Computed values

rev-vdW-DF2 predicts that substitutional Ga at a site 1.8 Å below the Ir(100) surface (remark: the real surface reconstructs, unlike this one) has a vertical position of Ga above the clean surface's outermost atoms of -1.88 Å, an off-center displacement of Ga of 0.05 Å, a nearest Ga–Ir separation of 2.66 Å, a Bader effective charge of Ga of 0.88 e and a maximum host-atom displacement of 0.04 Å. rev-vdW-DF2 predicts that the Ga_Co defect 3.8 Å beneath the Si-terminated (111) surface of CoSi2 has a vertical position of Ga above the clean surface's outermost atoms of -3.64 Å, an off-center displacement of Ga of 0.14 Å, a nearest Ga–Si separation of 2.49 Å, a Bader effective charge of Ga of -0.41 e and a maximum host-atom displacement of 0.36 Å. rev-vdW-DF2 gives Ga substituting for one Ru atom at a depth of 2.1 Å in Al/Ru-terminated RuAl(110) a vertical position of Ga above the clean surface's outermost atoms of -1.96 Å, an off-center displacement of Ga of 0.15 Å, a nearest Ga–Ru separation of 2.64 Å, a nearest Ga–Al separation of 2.68 Å, a Bader effective charge of Ga of -0.19 e and a maximum host-atom displacement of 0.34 Å. rev-vdW-DF2 predicts that Ga in place of one Si atom in the top plane of the Si-terminated hexagonal MoSi2(10-11) surface has a vertical position of Ga above the clean surface's outermost atoms of 0.28 Å, an off-center displacement of Ga of 0.34 Å, a nearest Ga–Si separation of 2.63 Å, a nearest Ga–Mo separation of 2.76 Å, a Bader effective charge of Ga of 0.14 e and a maximum host-atom displacement of 0.12 Å. rev-vdW-DF2 predicts that Ga substituting for one Co atom at a depth of 0.2 Å in Al/Co-terminated CoAl(110) has a vertical position of Ga above the clean surface's outermost atoms of 0.48 Å, an off-center displacement of Ga of 0.69 Å, a nearest Ga–Al separation of 2.62 Å, a nearest Ga–Co separation of 2.75 Å, a Bader effective charge of Ga of -0.55 e and a maximum host-atom displacement of 0.17 Å. rev-vdW-DF2 gives Ga replacing one Si atom at a depth of 3.5 Å in Ni-terminated δ-Ni2Si(100) (axes b < a < c) a vertical position of Ga above the clean surface's outermost atoms of -3.56 Å, an off-center displacement of Ga of 0.05 Å, a nearest Ga–Ni separation of 2.35 Å, a Bader effective charge of Ga of 0.37 e and a maximum host-atom displacement of 0.08 Å. rev-vdW-DF2 predicts that Ga in place of one Ru atom 4.2 Å below the Ru/Si-terminated CsCl-type RuSi(110) surface has a vertical position of Ga above the clean surface's outermost atoms of -4.15 Å, an off-center displacement of Ga of 0.09 Å, a nearest Ga–Si separation of 2.61 Å, a nearest Ga–Ru separation of 2.75 Å, a Bader effective charge of Ga of 0.32 e and a maximum host-atom displacement of 0.17 Å. rev-vdW-DF2 predicts that Al/Ni-terminated NiAl(110) with one Al atom 4.2 Å below the surface replaced by Ga has a vertical position of Ga above the clean surface's outermost atoms of -4.17 Å, an off-center displacement of Ga of 0.00 Å, a nearest Ga–Ni separation of 2.48 Å, a nearest Ga–Al separation of 2.88 Å, a Bader effective charge of Ga of 0.17 e and a maximum host-atom displacement of 0.01 Å. rev-vdW-DF2 predicts that substitutional Ga at a site 2.1 Å below the Cu(111) surface has a vertical position of Ga above the clean surface's outermost atoms of -2.05 Å, an off-center displacement of Ga of 0.01 Å, a nearest Ga–Cu separation of 2.57 Å, a Bader effective charge of Ga of 0.29 e and a maximum host-atom displacement of 0.05 Å. rev-vdW-DF2 predicts that substitutional Ga at a site 4.4 Å below the W(110) surface has a vertical position of Ga above the clean surface's outermost atoms of -4.45 Å, an off-center displacement of Ga of 0.04 Å, a nearest Ga–W separation of 2.75 Å, a Bader effective charge of Ga of -0.02 e and a maximum host-atom displacement of 0.04 Å. rev-vdW-DF2 gives the Ga_Ti defect 1.3 Å beneath the Al-terminated (110) surface of Al3Ti (Ga relaxes off the site) a vertical position of Ga above the clean surface's outermost atoms of -0.29 Å, an off-center displacement of Ga of 0.96 Å, a nearest Ga–Al separation of 2.75 Å, a Bader effective charge of Ga of -0.73 e and a maximum host-atom displacement of 0.25 Å. rev-vdW-DF2 predicts that Ga substituting for one Si atom at a depth of 3.0 Å in Co/Si-terminated CoSi(100) has a vertical position of Ga above the clean surface's outermost atoms of -2.96 Å, an off-center displacement of Ga of 0.03 Å, a nearest Ga–Co separation of 2.37 Å, a nearest Ga–Si separation of 2.71 Å, a Bader effective charge of Ga of 0.37 e and a maximum host-atom displacement of 0.11 Å. rev-vdW-DF2 gives gallium incorporated at one Si lattice site 3.0 Å beneath the NiSi2(111) surface (Si-terminated) a vertical position of Ga above the clean surface's outermost atoms of -3.02 Å, an off-center displacement of Ga of 0.02 Å, a nearest Ga–Ni separation of 2.41 Å, a nearest Ga–Si separation of 2.72 Å, a Bader effective charge of Ga of 0.46 e and a maximum host-atom displacement of 0.11 Å. rev-vdW-DF2 predicts that gallium incorporated at one Si lattice site 4.5 Å beneath the IrSi(011) surface (Si-terminated) (axes b < a < c) has a vertical position of Ga above the clean surface's outermost atoms of -4.48 Å, an off-center displacement of Ga of 0.16 Å, a nearest Ga–Ir separation of 2.51 Å, a nearest Ga–Si separation of 2.77 Å, a Bader effective charge of Ga of 0.64 e and a maximum host-atom displacement of 0.27 Å. rev-vdW-DF2 predicts that Al/Rh-terminated RhAl(110) with one Al atom 2.2 Å below the surface replaced by Ga has a vertical position of Ga above the clean surface's outermost atoms of -2.19 Å, an off-center displacement of Ga of 0.01 Å, a nearest Ga–Rh separation of 2.50 Å, a nearest Ga–Al separation of 3.00 Å, a Bader effective charge of Ga of 0.57 e and a maximum host-atom displacement of 0.02 Å. rev-vdW-DF2 gives Ga in place of one Si atom 2.5 Å below the Ni/Si-terminated NiSi(111) surface (axes b < a < c) a vertical position of Ga above the clean surface's outermost atoms of -2.41 Å, an off-center displacement of Ga of 0.08 Å, a nearest Ga–Ni separation of 2.34 Å, a nearest Ga–Si separation of 2.69 Å, a Bader effective charge of Ga of 0.41 e and a maximum host-atom displacement of 0.18 Å.